Ga8AlInAs2P8 in C2, #5 / HSE06 hybrid DFT (remark: doubtful: it includes the strain energy of another functional's geometry) / mixing energy relative to Ga4AlAsP4 and Ga4InAsP4 in the Imm2 structure: -0.513 meV per atom